DFT results

## Li₃AgBe₄P₄ (No. 107), neutral antisite beryllium on the phosphorus sublattice (site 3 of 3), 24-atom host supercell
PBE results
calculated occupied-unoccupied gap: 0.000 eV

## WMo₃S₃Te₅ (No. 8), neutral molybdenum-site vacancy (site 1 of 3), 24-atom host supercell
r²SCAN+rVV10 results
calculated occupied-unoccupied gap: 0.105 eV

## Cd₃Zn₃S₅Te (No. 156), aluminum-for-zinc substitution (site 1 of 3), sublattice concentration 1/9
optB86b-vdW results
calculated occupied-unoccupied gap: 0.000 eV

## BN, Si substituting for B in a sheet, 1 in 16
HSE06@PBE results
calculated occupied-unoccupied gap: 2.692 eV
net spin magnetization integrated over the cell: 1 Bohr magnetons
maximum site-projected spin moment: 0.250 Bohr magnetons